Simulation summary

## orthorhombic Si₂ON₂ (disilicon dinitride oxide) (#36), arsenic substituting for oxygen (As_O)
r2SCAN results
As–Si nearest-neighbour bond length for charge -1: 2.20 Å
arsenic displacement from the lattice site in the -1 charge state: 1.02 Å

## alpha-quartz SiO2 (P3221), interstitial As
HSE06 results
As–Si nearest-neighbour bond length for charge -3: 2.38 Å

## hexagonal molybdenum disilicide, arsenic interstitial (Asᵢ)
DD-RSH-CAM results
As–Si nearest-neighbour bond length for charge -1: 2.12 Å